Computed values

At the GGA-PBEsol level, PdCoFe (P3m1) (+1% [0001] uniaxial strain) shows an average lateral strain of -0.394 %. According to GGA-PBEsol, CdHgSeTe (R3m) (-0.5% uniaxial strain along [0001]) has an average lateral strain of 0.158 %. At the GGA-PBE level, In2AsP (P-4m2) (-1% uniaxial strain along [001]) shows an average lateral strain of 0.362 %. According to GGA-PBE, Ga2AsBi (P3m1) (+1% [1-100] uniaxial strain) has an average lateral strain of -0.292 %. According to GGA-PBEsol, FeAlBi2O6 (R3) (+3% [0001] uniaxial strain) (remark: not the ground state) has an average lateral strain of -0.412 %. At the GGA-PBEsol level, FeF2 (P42/mnm) (+1% uniaxial strain along [110]) (remark: not the ground state) shows an average lateral strain of -0.346 %. According to GGA-PBE, V3AlO6 (R3) (-1.2% [0001] uniaxial strain) has an average lateral strain of 0.375 %. According to GGA-PBE, ordered Ge0.625Si0.375 (P3m1) (+0.5% [11-20] uniaxial strain) has an average lateral strain of -0.090 %.